Calculated properties

Q: What does optB88-vdW//rev-vdW-DF2 give for the reaction CH3C* + O* → CH2C* + OH* on Rh(111) (remark: not checked against measurements)?
A: The ΔE of reaction with adsorbates at infinite separation is 0.56 eV.

Q: What does HSE06-D3(BJ)//r2SCAN+rVV10 give for the reaction MoOCl4 → MoOCl3* + Cl* (opening one of the surface's Si-O bonds) on Si-CH3-terminated amorphous SiO2 (4.1 groups per nm²) (1.45 nm² surface unit cell) (remark: not checked against measurements; may include the release of crowding strain; one patch of a glass that a learned potential made; the slab may have a lower form)?
A: The reaction energy to the adsorbed products, relative to the separated reactants is 0.21 eV.

Q: What does r2SCAN+rVV10 give for the reaction RuO4 → RuO3* + O* (dissociative adsorption) on adsorbate-free Al(111) (surface cell area 1.10 nm²) (remark: not checked against measurements; other bonds change too)?
A: The reaction energy ΔE, separated reactants → product is -11.05 eV.

Q: What does RPBE//r2SCAN+rVV10 give for the reaction MoOF4 → MoOF3* + F* on clean cobalt (0001) surface (0.84 nm² surface unit cell) (remark: not checked against measurements)?
A: The ΔE_rxn (separated reactants → adsorbed products, surface annealed) is -0.08 eV.

Q: What does RPBE//rev-vdW-DF2 give for the surface reaction NH3* + O* ⟶ NH2* + OH* on the Mo(111) slab (remark: not checked against measurements)?
A: The ΔE of reaction with adsorbates at infinite separation is -0.15 eV.

Q: What does rev-vdW-DF2//r2SCAN+rVV10 give for the reaction RuO4 → RuO3* + O* at a full inhibitor layer of diethyl sulfide (bound by Et2S → C4H9S* + ½ H2; 2.7 per nm²) on clean copper (111) surface (1.48 nm² surface unit cell) (remark: not checked against measurements; the inhibitors move aside, over an unknown barrier)?
A: The reaction energy to the adsorbed products, relative to the separated reactants is -2.06 eV.

Q: What does rev-vdW-DF2//r2SCAN+rVV10 give for the reaction AlMe2(OiPr) → AlMe(OiPr)* + Me* (AlMe2(OiPr) = isopropoxodimethylaluminium) on clean tungsten (110) surface (1.13 nm² surface unit cell) (remark: not checked against measurements)?
A: The ΔE_rxn (separated reactants → adsorbed products, surface annealed) is -2.95 eV.

Q: What does r2SCAN on r2SCAN+rVV10 geometries give for the reaction Si-N + H2O → Si-OH + H-N of one molecule with one Si-N bond in hydrogenated amorphous silicon nitride (SiN:H) with 20% H (modelled as Si44N62H26) (at one 1.79 Å bond picked for a low transition state and for a low product, with the attacked Si bonded to 1 H and 3 N, and the leaving N to 1 H and 2 Si at angles of 109° and 136° to the bond) (remark: the same calculation in r2SCAN+rVV10 missed its lab check on reaction energies; the glass is a bond-switching model; includes a lasting rearrangement of the glass)?
A: The reaction energy ΔE referenced to the isolated molecule and the bare glass, negative if favorable is -1.36 eV.

Q: What does rev-vdW-DF2//r2SCAN+rVV10 give for the etch step (*Ge)GeF3 + HCl(g) → *GeH + GeClF3(g) (HCl breaking the last Ge-Ge back bond; once the site has reacted with 2 HF) on H-terminated Ge(100)-(2×1) (one H per dimer atom) (1.28 nm² supercell) (remark: not checked against measurements; may include the relief of strain in an etched pit; other bonds change too)?
A: The ΔE (separated reactants → separated products) is 1.29 eV and the adsorbed product complex energy with respect to the isolated reactants is 0.93 eV.

Q: What does RPBE//rev-vdW-DF2 give for CH3CH2CH2CH(a) → CH3CH2CH2C(a) + H(a) on RhAl(110)-Al/Rh (remark: not checked against measurements)?
A: The ΔE of reaction with adsorbates at infinite separation is -0.21 eV.

Q: What does RPBE//rev-vdW-DF2 give for the reaction C2* → 2 C* on Si-terminated MnP-type RhSi(011) (axes b < a < c) (remark: not checked against measurements)?
A: The ΔE of reaction with adsorbates at infinite separation is 1.26 eV.

Q: What does r2SCAN+rVV10//rev-vdW-DF2 give for the reaction CHC(O)O* → CO2* + CH* on Ru(10-11) (remark: not checked against measurements)?
A: The ΔE of reaction with adsorbates at infinite separation is -1.20 eV.

Q: What does optB88-vdW//rev-vdW-DF2 give for the surface reaction CH3CH* + O* ⟶ CH3C* + OH* on the Ir(211) slab (remark: not checked against measurements)?
A: The ΔE of reaction with adsorbates at infinite separation is -0.21 eV.

Q: What does optB88-vdW//rev-vdW-DF2 give for the reaction cyclo[CH(SiI2)CHCHCHCH]* → cyclo[CH(SiI)CHCHCHCH]* + I* on Si-terminated tetragonal MoSi2(112) (remark: not checked against measurements; the surface itself rearranges)?
A: The ΔE of reaction with adsorbates at infinite separation is -0.20 eV.

Task: estimate the rev-vdW-DF2//r2SCAN+rVV10 result for the reaction aniline → NHPh* + H* (by N-H scission, opening one of the surface's Si-Si bonds) on NH2- and H-passivated Si(100)-(2×1) with one of each on every dimer and the NH2 groups lined up on a single side of the row (1.18 nm² surface unit cell) (remark: not checked against measurements).
Answer: reaction energy to the adsorbed products, relative to the separated reactants -0.58 eV

Task: estimate the optB88-vdW//rev-vdW-DF2 result for the reaction CHC* → CH* + C* on Co/Si-terminated CoSi(100) precovered with 12.8 Si per nm² (1.17 nm² cell) (remark: not checked against measurements; the surface itself rearranges; the products may have a lower form, or attract).
Answer: ΔE of reaction with adsorbates at infinite separation 0.53 eV

Q: What does r2SCAN+rVV10//rev-vdW-DF2 give for the reaction acac* + H2O* → Hacac* + OH* on Pt(111) (Hacac: acetylacetone (enol), acac: acetylacetonate) (remark: not checked against measurements)?
A: The ΔE of reaction with adsorbates at infinite separation is 0.27 eV.

Q: What does r2SCAN+rVV10 give for the reaction CH3* + H* → CH4(g) (recombinative desorption) at the two atoms of the upper terrace's last dimer (Si-CH3 and Ge-H) on otherwise clean Si(001)-2×1 with rebonded SB steps (4.73 nm² cell) (remark: not checked against measurements; a structure isn't fully relaxed; the steps were kept buckled, though a level form with spins is lower in some methods)?
A: The reaction energy to the adsorbed products, before desorption is 1.36 eV.

Task: estimate the RPBE//rev-vdW-DF2 result for the formation of CHCC* and H* from adsorbed CHCHC on (010)-oriented ScSi with Sc/Si surface termination (Miller indices for c < a < b) (remark: not checked against measurements; the program warned about an electronic state).
Answer: ΔE of reaction with adsorbates at infinite separation 0.47 eV

Task: estimate the rev-vdW-DF2 result for CH3CN(a) → CH2CN(a) + H(a) on NiSi(111)-Ni/Si (remark: not checked against measurements).
Answer: ΔE of reaction with adsorbates at infinite separation -0.12 eV

Task: estimate the optB88-vdW//r2SCAN+rVV10 result for the reaction Hf(NEtMe)4 → HfC12H32N4(H)* (in which the surface's O-H bond parts, with what it took from the surface in brackets; Hf(NEtMe)4 = tetrakis(ethylmethylamido)hafnium) at a full inhibitor layer of butylphosphonic acid (bound by BuPO3H2 + OH* → PC4H10O3* + H2O; 3.3 per nm²) on a-HfO2 slab with 6.7 surface OH per nm² (1.19 nm² surface unit cell) (remark: not checked against measurements; one patch of a glass that a learned potential made).
Answer: reaction energy to the adsorbed products, relative to the separated reactants -0.46 eV

Task: estimate the optB88-vdW//rev-vdW-DF2 result for the reaction HBr* → Br* + H* on Si-terminated ZrSi2(021) (axes c < a < b) (remark: not checked against measurements).
Answer: ΔE of reaction with adsorbates at infinite separation -2.01 eV

Task: estimate the r2SCAN+rVV10//rev-vdW-DF2 result for the reaction SiBrCl2* → SiCl2* + Br* on Si-terminated C54-TiSi2(111) (remark: not checked against measurements).
Answer: ΔE of reaction with adsorbates at infinite separation -0.04 eV

Task: estimate the RPBE//rev-vdW-DF2 result for the bond scission of adsorbed CCHCHCHCC that gives CHCHCHC* and C2* on Si-terminated WSi2(112) with the tetragonal crystal structure (remark: not checked against measurements).
Answer: ΔE of reaction with adsorbates at infinite separation 0.83 eV